Simulation summary

Compound	Symmetry	Method	Formation energy [eV/atom]
magnesium copper hafnium oxide MgCuHfO<sub>4</sub>	No. 74	PBEsol	-2.38